Computed values

DSH run on SrO2 [Immm, No. 71] finished: calculated Eg = 6.76 eV
HSEsol run on CdAlSiN3 [P21], +3% biaxial strain in the (100) plane finished: calculated Eg = 3.19 eV